Computed values

Compound	Space group	Theory	Result
HgMgP4Si2	I-4	r²SCAN+rVV10	net magnetization 0.00 Bohr magnetons per atom
BBe2LiO4	Pnma	an optimally tuned hybrid	theoretical E_gap 11.30 eV